Formula & Symmetry & Case & Theory & Remark & Electron band mass [m0] \\
\hline
hexagonal BiK$_3$ & P6$_3$/mmc & under 4 GPa pressure & DFT-PBEsol & - & 0.10 \\
monoclinic Au$_2$ScLuBa$_2$Te$_6$ & C2/m & - & HISS+SOC & - & 0.68 \\
cubic TiCd$_6$O$_8$ & Fm$\bar{3}$m & under 2 GPa pressure & DFT (r2SCAN) & - & 0.23 \\
HfSnPtS6 & P-31m & - & r²SCAN+rVV10 & doubtful & 0.90 \\
orthorhombic Zn$_4$SnS$_3$Se$_2$ & Imm2 & - & DFT (r2SCAN) & - & 1.49 \\
hexagonal K$_6$AsBi & P$\bar{6}$m2 & - & DFT (r2SCAN) & - & 0.12 \\
tetragonal TiKRbCl$_6$ & I$\bar{4}$ & using the RbKZrCl$_6$ cell parameters & hybrid DFT (HSE06) & doubtful & 3.25 \\
C4H8N10O8 & P-1 & - & rev-vdW-DF2 & doubtful & 4.63 \\